a free pair of neutral sodium and chromium atoms (lowest electronic state found, spin-unrestricted) was studied in scalar-relativistic r2SCAN, where its net number of unpaired spins (0.45 Å apart) equals 1, its net number of unpaired spins (0.5 Å apart) equals 3, its net number of unpaired spins (0.6 Å apart) equals 3, its net number of unpaired spins (0.7 Å apart) equals 3, its net number of unpaired spins (0.8 Å apart) equals 1 and its net number of unpaired spins (0.9 Å apart) equals 3. a free pair of neutral boron and iridium atoms (lowest electronic state found, spin-unrestricted) was studied in scalar-relativistic r2SCAN, where its net number of unpaired spins (1.2 Å apart) equals 0.00, its net number of unpaired spins (1.3 Å apart) equals 0.00, its net number of unpaired spins (1.4 Å apart) equals 0.00 and its net number of unpaired spins (1.5 Å apart) equals 2. an isolated pair of neutral Fe and Lu atoms (lowest electronic state found, spin-unrestricted) was studied in scalar-relativistic r2SCAN, where its net number of unpaired spins (0.7 Å apart) equals 1, its net number of unpaired spins (0.8 Å apart) equals 1, its net number of unpaired spins (0.9 Å apart) equals 1, its net number of unpaired spins (1 Å apart) equals 1, its net number of unpaired spins (1.1 Å apart) equals 1 and its net number of unpaired spins (1.2 Å apart) equals 1. Within scalar-relativistic LDA, a free pair of neutral phosphorus and chromium atoms (lowest electronic state found, spin-unrestricted) (remark: unlike r2SCAN's) is found to have a net number of unpaired spins (0.8 Å apart) of 1, a net number of unpaired spins (0.9 Å apart) of 1 and a net number of unpaired spins (1.1 Å apart) of 1. an isolated pair of neutral Mg and Sc atoms (lowest electronic state found, spin-unrestricted) was studied in scalar-relativistic MP2 (remark: less sure, as one determinant describes the pair poorly; unlike r2SCAN's), where its net number of unpaired spins (2.8 Å apart) equals 1. Within scalar-relativistic r2SCAN, a free pair of neutral titanium and zinc atoms (lowest electronic state found, spin-unrestricted) is found to have a net number of unpaired spins (0.5 Å apart) of 2, a net number of unpaired spins (0.6 Å apart) of 4, a net number of unpaired spins (0.7 Å apart) of 4, a net number of unpaired spins (0.8 Å apart) of 4, a net number of unpaired spins (0.9 Å apart) of 4 and a net number of unpaired spins (1 Å apart) of 4. Within scalar-relativistic Hartree-Fock, a free pair of neutral oxygen and xenon atoms (lowest electronic state found, spin-unrestricted) (remark: unlike r2SCAN's) is found to have a net number of unpaired spins (2 Å apart) of 2. a free pair of neutral beryllium and silicon atoms (lowest electronic state found, spin-unrestricted) was studied in scalar-relativistic r2SCAN, where its net number of unpaired spins (0.6 Å apart) equals 0.00, its net number of unpaired spins (0.7 Å apart) equals 0.00, its net number of unpaired spins (0.8 Å apart) equals 0.00, its net number of unpaired spins (0.9 Å apart) equals 0.00, its net number of unpaired spins (1 Å apart) equals 0.00 and its net number of unpaired spins (1.1 Å apart) equals 0.00. an isolated pair of neutral Mn and Rb atoms (lowest electronic state found, spin-unrestricted) was studied in scalar-relativistic Hartree-Fock (remark: unlike r2SCAN's), where its net number of unpaired spins (0.5 Å apart) equals 2, its net number of unpaired spins (1.3 Å apart) equals 4, its net number of unpaired spins (1.4 Å apart) equals 4, its net number of unpaired spins (1.5 Å apart) equals 4, its net number of unpaired spins (1.6 Å apart) equals 4 and its net number of unpaired spins (1.8 Å apart) equals 6. Within scalar-relativistic r2SCAN, a free pair of neutral krypton and molybdenum atoms (lowest electronic state found, spin-unrestricted) is found to have a net number of unpaired spins (0.3 Å apart) of 2, a net number of unpaired spins (0.35 Å apart) of 0.00, a net number of unpaired spins (0.4 Å apart) of 0.00, a net number of unpaired spins (0.45 Å apart) of 0.00, a net number of unpaired spins (0.5 Å apart) of 2 and a net number of unpaired spins (0.6 Å apart) of 2. an isolated pair of neutral Ag and Hg atoms (lowest electronic state found, spin-unrestricted) was studied in scalar-relativistic r2SCAN, where its net number of unpaired spins (0.4 Å apart) equals 1, its net number of unpaired spins (0.45 Å apart) equals 1, its net number of unpaired spins (0.6 Å apart) equals 1, its net number of unpaired spins (0.7 Å apart) equals 1, its net number of unpaired spins (0.8 Å apart) equals 1 and its net number of unpaired spins (0.9 Å apart) equals 1. a free pair of neutral fluorine and antimony atoms (lowest electronic state found, spin-unrestricted) was studied in scalar-relativistic r2SCAN, where its net number of unpaired spins (0.2 Å apart) equals 0.00, its net number of unpaired spins (0.25 Å apart) equals 0.00, its net number of unpaired spins (0.3 Å apart) equals 0.00, its net number of unpaired spins (0.35 Å apart) equals 0.00, its net number of unpaired spins (0.4 Å apart) equals 0.00 and its net number of unpaired spins (0.45 Å apart) equals 0.00.